* boundary in a bicrystal of WC-type TaN twinned on (40-41): DFT-r2SCAN (remark: a lower structure may exist) shortest N-N contact 2.54 Å, nearest-neighbour N–Ta spacing (minimum) 2.09 Å, shortest Ta-Ta contact 2.75 Å
* the Σ9 (111)/(-1-15)[1-10] asymmetric tilt grain boundary in rock-salt ZrN: DFT-r2SCAN shortest N-N contact 2.97 Å, nearest-neighbour N–Zr spacing (minimum) 2.10 Å, shortest Zr-Zr contact 3.12 Å
* Σ51 (551)[1-10] symmetric tilt grain boundary in rock-salt TiN: DFT-r2SCAN shortest N-N contact 2.67 Å, nearest-neighbour N–Ti spacing (minimum) 1.99 Å, shortest Ti-Ti contact 2.71 Å
* rhombohedral ditungsten nitride (W$_{2}$N) (R-3m): rev-vdW-DF2 shortest N-N interatomic distance 2.868 Å, nearest N–W separation 2.165 Å, shortest W-W interatomic distance 2.818 Å
* orthorhombic zirconium(IV) nitride: rev-vdW-DF2 shortest N-N interatomic distance 2.661 Å, nearest N–Zr separation 2.071 Å, shortest Zr-Zr interatomic distance 3.048 Å